Computed values

compound & system & functional & remark & stable charge with the Fermi level at the VBM of amorphous InGaZnO4 [e] & stable charge with the Fermi level at the CBM of amorphous InGaZnO4 [e] \\
\hline
Fe on Ga's site with added H near the interface of amorphous HfO2 on amorphous InGaZnO4 & 2.9 Å into the amorphous InGaZnO4 from interface 1 & TASK & one site in one model; shallow levels aren't counted & 2 & 1 \\